First-principles data

Q: What does MACE-MPA-0 (machine-learned potential) give for FeCoPt4Ni2 in #139?
A: The G_VRH is 87.89 GPa, the Hill-averaged Young's modulus is 231.7 GPa, the second-order elastic constant C11 is 316.0 GPa, the second-order elastic constant C12 is 184.7 GPa, the second-order elastic constant C13 is 172.2 GPa and the second-order elastic constant C33 is 245.9 GPa.

Q: What does PBEsol give for a (110)-oriented surface of cubic Ca2Sn (10.6 Å slab)?
A: The surface energy is 0.67 J m⁻².

Task: estimate the PBEsol result for CaTl2Br4 in #12.
Answer: calculated lowest direct band-gap energy E_dir 3.362 eV

Task: estimate the HSE06 result for cadmium replacing zinc (CdZn) in MgZnS2 in #26 (1 out of 8).
Answer: calculated maximum bandgap in the neighbourhood of the Fermi energy 3.810 eV and calculated HOMO-LUMO gap 3.810 eV

Task: estimate the HSE06+D3(BJ) result for a neutral titanium-on-zirconium antisite (TiZr) (site 2 of 2) in Hf2Zr2TiS10 in #8 (30-atom supercell, referenced to the pure elements) (remark: doubtful: it includes the strain energy of another functional's geometry).
Answer: formation energy 1.13 eV

Q: What does PBEsol give for barium replacing strontium (BaSr) in SrNi2Si2N in #139 (1 out of 5)?
A: The N(E) within ~0.4 eV of EF is 0.362 states/eV per atom.

Q: What does PBEsol+DMFT give for aluminum replacing chromium (AlCr) in NbWCrN3 in #8 (1 out of 4)?
A: The largest paramagnetic-state d-shell local moment at long times is 2.571 Bohr magnetons and the largest equal-time local magnetic moment of any d shell is 2.916 Bohr magnetons.

Task: estimate the r2SCAN+rVV10 result for a neutral iodine vacancy (VI) (2-fold site) in Zr6CI12 in #148 (38-atom supercell, referenced to the pure elements).
Answer: formation energy 3.33 eV

Q: What does r²SCAN give for a (001)-oriented surface of Rb2Te5 in #12 (5.1 Å slab)?
A: The surface energy is 0.17 J m⁻².

Task: estimate the PBEsol result for a neutral scandium-on-silver antisite (ScAg) (next to 11 Ag and 1 Sc) in ScAg8 in #139 (27-atom simulation cell).
Answer: N(E) within ~0.4 eV of EF 0.505 states/eV per atom

Q: What does r2SCAN+SOC give for the (100) surface of YAuCuSi2 in I-4m2 (6.1 Å film) (remark: doubtful)?
A: The N(E) within ~0.2 eV of EF is 0.468 states/eV per atom.

Task: estimate the HSE06 result for a two-dimensional structure of AsS2.
Answer: VBM depth below vacuum 6.07 eV

Q: What does PBEsol+DMFT give for potassium replacing molybdenum (KMo) in α-MoB2 in #191 (1 out of 8)?
A: The largest paramagnetic-state d-shell local moment at long times is 0.188 Bohr magnetons and the largest equal-time local magnetic moment of any d shell is 1.747 Bohr magnetons.

Q: What does optB86b-vdW give for bismuth replacing niobium (BiNb) in Hf2NbS3Te3 in #156 (1 out of 4) (remark: doubtful: it includes the strain energy of another functional's geometry)?
A: The substitutional energy is 2.07 eV.

Task: estimate the r²SCAN result for vanadium replacing tantalum (site 1 of 4) in Ta15W in #221 (1 out of 30).
Answer: cell length a 6.575 angstrom, average distance from the dopant site to its 8 nearest neighbors 2.834 angstrom and relative change in volume per atom -0.773 %

Task: estimate the r²SCAN result for NbW3Al2N6 in #146.
Answer: N(E) within ~0.4 eV of EF 0.379 states/eV per atom